DFT results

non-crystalline Ga<sub>2</sub>O<sub>3</sub>, O atom (neighbours Ga at 1.84 Å (which has 4 O), Ga at 1.92 Å (5 O), Ga at 1.98 Å (3 O); 3.33 Å from the defect) at an O vacancy holding one H (charge 0; as H on metal; the missing O was bonded to 3 Ga; nearest metals Ga at 1.7 Å, Ga at 2.5 Å, Ga at 2.7 Å, Ga at 3.2 Å and Ga at 3.7 Å) by HSE06 on r2SCAN geometries (remark: a learned potential made the glass; this form is never the stable one in HSE06) => N<sub>s</sub>↑ − N<sub>s</sub>↓ in the atom's PAW sphere 0.010 electrons, p-projected spin density integrated over the atomic PAW sphere 0.050 electrons
a-InGaZnO (In:Ga:Zn = 1:3:6), O atom (neighbours Ga at 1.91 Å (which has 3 O), Zn at 1.93 Å (4 O), Zn at 2.00 Å (4 O), Zn at 2.00 Å (4 O); 3.81 Å from the defect) at an O vacancy holding one H (charge 0; as H on metal; the missing O was bonded to 1 In, 1 Ga and 1 Zn; nearest metals Ga at 2.1 Å, Zn at 2.2 Å, In at 2.2 Å, Zn at 3.3 Å and Zn at 3.5 Å) by LAK on r2SCAN geometries (remark: a learned potential made the glass; it may ionize in a larger cell; this form is never the stable one in HSE06) => N<sub>s</sub>↑ − N<sub>s</sub>↓ in the atom's PAW sphere 0.008 electrons, p-projected spin density integrated over the atomic PAW sphere 0.048 electrons
a-InGaZnO (In:Ga:Zn = 5:1:6), O atom (neighbours Zn at 1.96 Å (which has 4 O), Zn at 2.13 Å (4 O), In at 2.17 Å (5 O), In at 2.30 Å (4 O); 2.91 Å from the defect) at an O vacancy with one H 2.4 Å away (charge 0; as H on metal; the missing O was bonded to 2 In and 2 Zn; the metals nearest to the vacant site are In at 1.8 Å, In at 2.0 Å, In at 2.5 Å, Zn at 2.5 Å and Zn at 2.8 Å) by LAK on r2SCAN geometries (remark: a learned potential made the glass; it may ionize in a larger cell; this form is never the stable one in HSE06) => N<sub>s</sub>↑ − N<sub>s</sub>↓ in the atom's PAW sphere 0.007 electrons, p-projected spin density integrated over the atomic PAW sphere 0.051 electrons
amorphous Ga-Zn oxide (Ga:Zn = 2:1), Zn atom (neighbours O at 1.93, 1.96, 2.00 and 2.02 Å; nearest metal Ga at 3.18 Å; 4.7 Å from the defect) at an O vacancy holding one H (charge 0; as H on metal; the missing O was bonded to 2 Ga and 1 Zn; nearest metals Zn at 1.7 Å, Ga at 2.1 Å, Ga at 2.5 Å, Ga at 3.0 Å and Ga at 3.2 Å) by HSE06 on r2SCAN geometries (remark: a learned potential made the glass; it may ionize in a larger cell; this form is never the stable one in HSE06) => N<sub>s</sub>↑ − N<sub>s</sub>↓ in the atom's PAW sphere 0.003 electrons, p-projected spin density integrated over the atomic PAW sphere 0.001 electrons, atomic d spin population ρ<sub>d</sub> within the PAW radius 0.000 electrons
low-density amorphous InGaZnO<sub>4</sub> (5.24 g/cm³), Ga atom (neighbours O at 1.84, 1.84 and 1.89 Å; nearest metal Zn at 2.83 Å; 1.85 Å from the defect) with the most spin in its sphere at an O vacancy holding one H (charge 0; as H on metal; the missing O was bonded to 2 In, 1 Ga and 1 Zn; nearest metals Zn at 1.7 Å, Ga at 1.9 Å, In at 2.3 Å, In at 2.6 Å and In at 3.9 Å) by HSE06 on r2SCAN geometries (remark: a learned potential made the glass; this form is never the stable one in HSE06) => N<sub>s</sub>↑ − N<sub>s</sub>↓ in the atom's PAW sphere 0.087 electrons, p-projected spin density integrated over the atomic PAW sphere 0.095 electrons, atomic d spin population ρ<sub>d</sub> within the PAW radius 0.010 electrons
a-InGaZnO (In:Ga:Zn = 1:1:4), Zn atom (neighbours O at 1.94, 1.95 and 2.04 Å; H at 1.71 Å; nearest metal Ga at 2.76 Å; 1.71 Å from the defect) at an O vacancy holding one H (charge 0; as H on metal; the missing O was bonded to 1 In and 2 Zn; nearest metals Zn at 1.8 Å, Zn at 1.9 Å, In at 2.5 Å, Zn at 2.8 Å and In at 3.0 Å) by LAK on r2SCAN geometries (remark: a learned potential made the glass; this form is never the stable one in HSE06) => N<sub>s</sub>↑ − N<sub>s</sub>↓ in the atom's PAW sphere 0.003 electrons, p-projected spin density integrated over the atomic PAW sphere 0.005 electrons, atomic d spin population ρ<sub>d</sub> within the PAW radius 0.007 electrons
amorphous Ga-Zn oxide (Ga:Zn = 1:5), Zn atom (neighbours O at 1.98, 1.99, 2.03 and 2.04 Å; nearest metal Zn at 2.84 Å; 3.05 Å from the defect) at an O vacancy with one H 3.4 Å away (charge 0; as H on metal; the missing O was bonded to 1 Ga and 3 Zn; the metals nearest to the vacant site are Ga at 1.6 Å, Zn at 1.9 Å, Zn at 2.4 Å, Zn at 2.5 Å and Zn at 3.3 Å) by LAK on r2SCAN geometries (remark: a learned potential made the glass; the structure isn't a minimum in HSE06; this form is never the stable one in HSE06) => N<sub>s</sub>↑ − N<sub>s</sub>↓ in the atom's PAW sphere 0.002 electrons, p-projected spin density integrated over the atomic PAW sphere 0.002 electrons, atomic d spin population ρ<sub>d</sub> within the PAW radius 0.002 electrons
a-InZnO (In:Zn = 1:2), Zn atom (neighbours O at 1.87, 2.00 and 2.03 Å; nearest metal Zn at 2.75 Å; 1.94 Å from the defect) with the most spin in its sphere at an O vacancy with one H 2.7 Å away (charge 0; as H on metal; the missing O was bonded to 1 In and 3 Zn; the metals nearest to the vacant site are Zn at 1.8 Å, Zn at 1.9 Å, Zn at 1.9 Å, In at 2.6 Å and In at 2.9 Å) by LAK on r2SCAN geometries (remark: a learned potential made the glass; it may ionize in a larger cell; this form is never the stable one in HSE06) => N<sub>s</sub>↑ − N<sub>s</sub>↓ in the atom's PAW sphere 0.071 electrons, p-projected spin density integrated over the atomic PAW sphere 0.067 electrons, atomic d spin population ρ<sub>d</sub> within the PAW radius -0.002 electrons